Simulation summary

Formula  Symmetry  Case  Method  Result
ordered Mg0.4Cd0.4Hg0.2Te  Cm, monoclinic  -  DFT-PBEsol  volume 34.0 Å³ per atom
Pd3InSn2  P-6m2, hexagonal  at 4 GPa  DFT-HSE06  calculated band gap 0.00 eV